r2SCAN gives an interstitial carbon atom paired with a substitutional sulfur atom on the molybdenum site in molybdenum (space group Im3̄m, #229) (108-site supercell, 3.69 Å apart, sharing no host neighbours, C beside 6 Mo) a displacement of S from the ideal lattice site of 0.30 Å.